Within PBEsol, the (110) surface of Ti2FePtSb2 (I-42d) (4.3 Å film) is found to have a surface energy per unit area of 1.66 J/m2.
Ta8CaPd7 (Cm) (close dopant pair) was studied in HSE06 (remark: doubtful: it includes the strain energy of another functional's geometry), where its defect–defect interaction energy (negative if attractive) equals -0.441 eV.
A P_Se center in a sheet of HfPtS3Se (25% P doping) was studied in r2SCAN, where its computed widest gap in the density of states around EF equals 0.960 eV and its computed E_gap (HOMO-LUMO) equals 0.960 eV.
The (100) surface of BaGaSbF (P4/nmm) (9.6 Å film) was studied in r2SCAN, where its ionization potential equals 3.51 eV.
Within EV93, Gd2O2Te(101) (I4/mmm) (11.2 Å thick) is found to have a total magnetic moment per atom of 2.80 μ_B/atom.
Zr4Cu3 (I4/mmm) was studied in r2SCAN, where its mean atomic volume equals 18.2 Å^3/atom.
Re substituting for Ge in ZrGeO4 (I41/a) (1 in 8) was studied in mTASK, where its computed widest gap in the density of states around EF equals 2.865 eV and its computed E_gap (HOMO-LUMO) equals 0.841 eV.
Within HSEsol, a Va_Ag (q = 0) center (next to 12 Ag) in CrAg7 (Fm-3m) (supercell size: 32 atoms) is found to have a D(E) averaged from about 0.4 eV below to about 0.4 eV above EF of 0.251 states/eV per atom, a spin polarization near EF of -5.36 %, a net spin magnetization integrated over the cell of 18.8 μ_B and a largest single-site spin moment (m_max) of 4.280 μ_B.
Within PBEsol, a H_i (q = 0) center in YPt2Cu (P4/mmm) (supercell size: 32 atoms) is found to have a D(E) averaged from about 0.4 eV below to about 0.4 eV above EF of 0.202 states/eV per atom.
Within PBEsol, Y6C2N (C2/m) is found to have an elastic Debye temperature θD of 304.2 K.
A Cd_Mg center in Mg3La4 (Cmmm) (1 in every 12 substituted) was studied in r2SCAN+SOC (remark: doubtful: it includes the strain energy of another functional's geometry), where its ΔE_sub equals -0.57 eV.
Within r2SCAN, Mg2NiAg(110) (P4/mmm) (15.2 Å thick) is found to have a D(E) averaged from about 0.2 eV below to about 0.2 eV above EF of 0.481 states/eV per atom.